First-principles data

With r2SCANh+SOC, we obtain for a Se-for-O substitution (site 2 of 2) in bismuth orthophosphate (BiPO$_4$) (Cmcm) (doped with 12.5% selenium) a theoretical largest E$_g$ near the Fermi energy of 3.405 eV and a theoretical gap between the highest occupied and lowest unoccupied levels of 3.405 eV. When undoped BiPO4 (phase not stated) is measured, the band gap is 4.2 eV (approximate value).